tetragonal U₂Ru₂Sn(100) surface (P4/mbm, No. 127), film thickness 3.7 Å
functional: MACE-MPA-0 (machine-learned potential)
surface energy σ: 1.5 J m-2

hexagonal PtAg₅(101̄0) surface (P6̄2m, No. 189), film thickness 4.3 Å
functional: BEEF-vdW
remark: doubtful: it includes the strain energy of another functional's geometry
surface energy σ: 0.9 J m-2

orthorhombic Ag₂Cu₇(110) surface (Immm, No. 71), film thickness 6.3 Å
functional: r²SCAN+SOC
remark: doubtful: it includes the strain energy of another functional's geometry
surface energy σ: 1.3 J m-2

hexagonal Li₂S(112̄0) surface (P6₃/mmc, No. 194), film thickness 9.7 Å
functional: PET-OMat-S (machine-learned potential)
surface energy σ: 0.4 J m-2

hexagonal AlB₂(101̄1) surface (P6/mmm, No. 191), film thickness 18.3 Å
functional: SCAN+rVV10
remark: doubtful: it includes the strain energy of another functional's geometry
surface energy σ: 1.7 J m-2

Ba2MgSn6 (P-3m1), (10-10) surface, 18.0 Å film
functional: PET-MAD-S 1.6 (machine-learned potential)
surface energy σ: 0.4 J m-2

hexagonal Fe₃Ge(101̄1) surface, film thickness 6.0 Å
functional: PET-OMat-S (machine-learned potential)
surface energy σ: 1.9 J m-2

ZrPbO4 (I41md), (110) surface, 7.4 Å film
functional: GGA-PBEsol
surface energy σ: 1.0 J m-2

trigonal Sc₃As₂S(101̄0) surface (P3̄m1, No. 164), film thickness 13.1 Å
functional: optPBE-vdW
remark: doubtful: it includes the strain energy of another functional's geometry
surface energy σ: 1.9 J m-2

orthorhombic Cu₂ZnGeS₂Se₂(010) surface (Pmn2₁, No. 31), film thickness 13.2 Å
functional: WC
surface energy σ: 0.2 J m-2

tetragonal Nb₄NiP(101) surface (P4/mcc, No. 124), film thickness 7.7 Å
functional: GGA-PBEsol
surface energy σ: 2.5 J m-2

tetragonal BaCuAs(110) surface (I4₁md, No. 109), film thickness 6.2 Å
functional: GGA-PBEsol
surface energy σ: 0.6 J m-2

tetragonal ScRh₄(110) surface (I4/m, No. 87), film thickness 12.9 Å
functional: rev-vdW-DF2
remark: doubtful: it includes the strain energy of another functional's geometry
surface energy σ: 2.8 J m-2

tetragonal Ti₂Ni₂AlBi(110) surface (I4̄2d, No. 122), film thickness 4.1 Å
functional: HISS+SOC
remark: doubtful: it includes the strain energy of another functional's geometry
surface energy σ: 1.8 J m-2

Mg2GeO4 (Pbam), (010) surface, 4.5 Å film
functional: rigid-ion Morse (force field)
surface energy σ: 1.7 J m-2

hexagonal CrRhAs(101̄0) surface (P6̄2m, No. 189), film thickness 22.1 Å
functional: GGA-PBEsol
remark: not the ground state
surface energy σ: 1.6 J m-2

trigonal RbTlS(112̄0) surface (P3m1, No. 156), film thickness 8.6 Å
functional: r2SCAN meta-GGA
surface energy σ: 0.2 J m-2

monoclinic Ba₂ThAg₂Se₅(100) surface (C2/m, No. 12), film thickness 19.0 Å
functional: GGA-PBEsol
surface energy σ: 0.5 J m-2

CoGe2 (I4/mcm), (101) surface, 7.5 Å film
functional: HSE06 hybrid DFT
remark: doubtful: it includes the strain energy of another functional's geometry
surface energy σ: 1.0 J m-2

monoclinic SrCuInSe₃(001) surface (P2₁/m, No. 11), film thickness 17.0 Å
functional: GGA-PBEsol
surface energy σ: 0.4 J m-2

trigonal In₂Al₂PAs₃(112̄0) surface (P3m1, No. 156), film thickness 8.2 Å
functional: HSE06 hybrid DFT
surface energy σ: 0.5 J m-2

hexagonal Sc₃Cu₃SiGe₂(101̄0) surface (P6̄2m, No. 189), film thickness 11.1 Å
functional: PET-OMAD-S (machine-learned potential)
surface energy σ: 1.8 J m-2

Au2Cu (I4/mmm), (001) surface, 22.9 Å film
functional: r²SCAN+rVV10
remark: doubtful: it includes the strain energy of another functional's geometry
surface energy σ: 1.1 J m-2

orthorhombic MoCo₃(100) surface (Pmmn, No. 59), film thickness 6.0 Å
functional: EAM (force field)
surface energy σ: 1.8 J m-2

orthorhombic AgSnCrSe₃(010) surface (Cmcm, No. 63), film thickness 7.2 Å
functional: r2SCAN meta-GGA
surface energy σ: 0.2 J m-2

tetragonal Mg₂Ru₂P(100) surface (P4/mbm, No. 127), film thickness 6.0 Å
functional: r2SCAN meta-GGA
surface energy σ: 1.9 J m-2

Sc3ZnN (Cmcm), (110) surface, 9.4 Å film
functional: GGA-PBEsol
surface energy σ: 1.5 J m-2

orthorhombic BaMgS₂(010) surface (Pmmn, No. 59), film thickness 12.5 Å
functional: r2SCAN meta-GGA
surface energy σ: 0.5 J m-2

tetragonal Na₄InBr₅(001) surface (I4/m, No. 87), film thickness 12.2 Å
functional: r²SCAN+rVV10
surface energy σ: 0.2 J m-2

tetragonal EuCuGa₃(100) surface (I4mm, No. 107), film thickness 6.3 Å
functional: GGA-PBEsol
remark: not the ground state
surface energy σ: 1.2 J m-2

tetragonal VWPd₄(110) surface (P4/mmm, No. 123), film thickness 7.7 Å
functional: DFT-LDA
remark: doubtful: it includes the strain energy of another functional's geometry
surface energy σ: 2.7 J m-2

tetragonal PdCrO₄(110) surface (I4₁md, No. 109), film thickness 8.9 Å
functional: MACE-MPA-0 (machine-learned potential)
surface energy σ: 0.9 J m-2